| compound | symmetry | case | method | result |
|---|---|---|---|---|
| HfSn2S6 | No. 162 | - | HSE06+D3(BJ) | lowest optical phonon frequency at Γ (imaginary shown as negative) 32.71 cm^-1 |
| NbIrPb | No. 216 | using the NbIrSn cell parameters | HSE12s | computed lowest direct bandgap 2.006 eV |